{"formula": "AsMe3 adsorbed on bare Cu(111)", "case": "coverage 1.14 per nm², intact", "xc": "rev-vdW-DF2", "shortest bond from adsorbate As to surface Cu [Å]": 2.38}
{"formula": "a vacancy of O at the 180° domain wall on (010) in polar orthorhombic (Pca21) ZrO2", "case": "with the tetragonal pattern reversed and the polar layers in register, which is locally Pbca, charge +2, defect at (0.25, 0.75, 0.25) of the non-polar parent's cell, 3-fold O site, one defect per 54 Å² of wall, wall moving with oxygen crossing the cation plane", "xc": "r2SCAN on r2SCAN+rVV10 geometries", "remark": "not checked against measurements; uncorrected for its images' field, which can attract the wall", "barrier for the wall to step through the defect (easier direction) [eV]": 0.918, "barrier for the wall to step through the defect (harder direction) [eV]": 1.018, "highest overall climb for the wall to pass the defect (easier direction) [eV]": 1.081, "highest overall climb for the wall to pass the defect (harder direction) [eV]": 1.082}
{"formula": "the gas-phase dissociative electron attachment e⁻ + BaMe2 → BaMe + CH3⁻", "xc": "PBE0-D3(BJ)//ωB97X-D3(BJ)", "remark": "not checked against measurements", "thermochemical threshold energy at 0 K [eV]": 2.04}
{"formula": "H-terminated Si(100)-(2×1), one H per surface dimer atom", "case": "reaction Si-H* + SiH3Cl → Si-SiH3* + HCl, A = 1.18 nm², P = 10 Pa", "xc": "transition-state theory on r2SCAN+rVV10", "remark": "this method missed its lab check on sticking probabilities; with estimated vibrations", "log10 of the prefactor of the reaction from the adsorbed state in s⁻¹ (250 °C)": 12.8, "log10 of the rate constant of the reaction from the adsorbed state in s⁻¹ (250 °C)": -4.4}
{"formula": "clean α-Al2O3(0001) surface", "case": "Ga atom (bonded to 3 C, and to O of the surface) of intact adsorbed GaMe3, adsorbate coverage of 0.73 per nm²", "xc": "r2SCAN ΔSCF on r2SCAN+rVV10 geometries", "remark": "its lab check passed, but had no case like this; its calibration, in a metal, may not carry over; at best metastable, as a reacted form is lower", "core-level Ga 2p3/2 binding energy (from the vacuum level of the adsorbate-free surface, calibrated to one measured line) [eV]": 1122.70}
{"formula": "HCOO adsorbed on Rh(111)", "case": "simulation cell of 1.01 nm² in the surface plane", "xc": "optB88-vdW//rev-vdW-DF2", "remark": "at best metastable in rev-vdW-DF2; a forced packing, past saturation", "mean formation energy per adsorbate (10.9 per nm², against H2O(g), CH4(g) and H2(g)) [eV]": 2.06, "mean formation energy per adsorbate (11.9 per nm², against H2O(g), CH4(g) and H2(g)) [eV]": 2.46}
{"formula": "chlorine-on-oxygen substitutional defect in amorphous indium-gallium-zinc oxide (In:Ga:Zn molar ratio of 1:3:6)", "case": "O site, original bond lengths 1.83 Å (Ga) and 1.94, 1.94, 2.40 Å (Zn), Fermi energy at the CBM, relative to ½Cl2 and ½O2", "xc": "HSE06 (relaxed in HSE06)", "remark": "a learned potential made the glass; not checked against measurements; one site in one model", "formation energy (charge +1) [eV]": 2.42}
{"formula": "Si2H6/a-SiO2 with 4.1 surface Si-CH3 groups per nm²", "case": "molecular adsorption, coverage 0.69 nm⁻²", "xc": "rev-vdW-DF2//r2SCAN+rVV10", "remark": "not checked against measurements; one small patch, and a learned potential made the glass", "adsorption energy (negative if bound) [eV]": -0.42}
{"formula": "wurtzite AlN:Mg,Zr (12.5 cation% Mg, 12.5 cation% Zr, substituted as whole cation columns along c)", "case": "Al36Mg6Zr6N48 supercell, zero stress", "xc": "r2SCAN+rVV10", "density [g/cm³]": 3.621, "effective polar phonon frequency (perpendicular to c) [cm-1]": 627, "effective polar phonon frequency (along c) [cm-1]": 502}
{"formula": "gaseous WFCl", "case": "name: chlorofluorotungsten", "xc": "ωB97M-V//ωB97X-D3(BJ)", "remark": "not checked against measurements; includes a large, rough spin-orbit shift; a ground state's spin is unsure", "vertical ionization energy [eV]": 8.61}
{"formula": "AlCl3 on an a-InGaZnO4 surface with an OH density of 6.9 nm⁻²", "case": "molecular adsorption, coverage 0.86 nm⁻²", "xc": "RPBE-D3//r2SCAN+rVV10", "remark": "not checked against measurements; one small patch, and a learned potential made the glass; counts from the monomer, though the vapour can be largely dimers; the surface is metastable, as it has a lower form; a bond of the surface opens", "adsorption energy (negative if bound) [eV]": -2.30}
{"formula": "cubic ZrN", "sg": "Fm-3m", "case": "Cu replacing Zr", "xc": "RPBE on r2SCAN geometries", "remark": "not checked against measurements", "solution energy (against bulk Cu and bulk Zr) [eV]": 3.86}
{"formula": "tetragonal WSi2", "sg": "I4/mmm", "case": "Sn replacing Si, chemical potentials bounded by the elemental phases or spontaneous vacancy formation, competing compounds not considered", "xc": "RPBE on r2SCAN geometries", "remark": "not checked against measurements; may not be converged with the cell's size", "solution energy (W-rich, Sn from bulk Sn) [eV]": 1.84, "solution energy (Si-rich, Sn from bulk Sn) [eV]": 2.29}
{"formula": "aqueous cleavage of the Si-O bond of Si(CH2SiH3)(OH)2-OSiH3 (a cluster model of a low-k film or a silane's monolayer) by HF2⁻", "case": "microsolvated by 3 extra waters, 1 mol/L etchant, associative route", "xc": "LC-ωPBE-D3(BJ)/SMD//B3LYP-D4", "remark": "this method missed its lab check", "Gibbs energy of the reactant complex relative to the separated reactants (25 °C) [kJ/mol]": 14.4, "Gibbs energy of the first transition state relative to the separated reactants (Si-F forms and H transfer, 25 °C) [kJ/mol]": 69.0, "Gibbs energy of the first intermediate relative to the separated reactants (adduct, 25 °C) [kJ/mol]": 41.5, "Gibbs energy of the second transition state relative to the separated reactants (3 H transfers, 25 °C) [kJ/mol]": 80.2, "Gibbs energy of the second intermediate relative to the separated reactants (adduct, 25 °C) [kJ/mol]": 48.3, "Gibbs energy of the third transition state relative to the separated reactants (Si-O breaks and H transfer, 25 °C) [kJ/mol]": 64.2}
{"formula": "adsorbed Ti(CH3)Cl2 on Si-terminated C54-TiSi2(111)", "xc": "rev-vdW-DF2", "remark": "this method missed its lab check; a pose that displaces a surface atom is lower", "formation energy (against Ti(s), CH4(g), HCl(g) and H2(g)) [eV]": -2.79}
{"formula": "NBN_ads on ruthenium (10-15)", "xc": "RPBE//rev-vdW-DF2", "remark": "the same calculation in rev-vdW-DF2 missed its lab check", "formation energy (against NH3(g), BH3(g) and H2(g)) [eV]": -0.89}